DFT results

According to GGA-PBE, ZnO (F-43m) (biaxially strained by -2% in the (111) plane) has a calculated lowest direct band-gap energy E_dir of 0.653 eV. When unstrained ZnO (zinc blende, F-43m) is measured, the band gap is 3.27 eV.
According to SevenNet-0 (machine-learned potential), ordered Sn0.25Si0.75 (R3m) (in the unit cell of GeSi3) has a Voigt–Reuss–Hill shear modulus of 31.94 GPa, a VRH Young's modulus of 87.62 GPa, a c11 of 163.0 GPa, a c12 of 93.25 GPa, a c13 of 89.00 GPa and a c33 of 155.2 GPa.
At the PET-OMat-S (machine-learned potential) level, In2B3As2Sb3 (Cm) shows a lowest zone-centre optic mode frequency (negative when imaginary) of 44.88 cm⁻¹.
At the rVV10 level, ordered Ge0.5Si0.5P (P3m1) (at 0.5 GPa) shows a unit-cell edge length a of 3.613 Å, a c of 8.247 Å, a D_calc of 2.897 g/cm3, an average nearest-neighbour interatomic distance of 2.318 Å, a distance from phosphorus to the closest atom in its first coordination shell of 2.274 Å and a largest P–ligand distance in the first coordination shell of 2.418 Å.